Calculated properties

With HISS, we obtain for hydrogen interstitial defect in amorphous In-Ga-Zn oxide of metal composition In:Ga:Zn = 1:3:2 (averaged across samples) (remark: a learned potential made the glass; not checked against measurements) a (+1/-1) CTL below the CBM (minimum-energy site for each charge, hydridic H only at -1) of -0.22 eV.